DFT results

r²SCAN predicts that K2BaSnTe4 (potassium barium tin telluride) (#121) has a magnetization M of 0.00 μB per atom.

r²SCAN+rVV10 gives Sn2TaO2F5 (#2) a magnetization M of 0.00 μB per atom.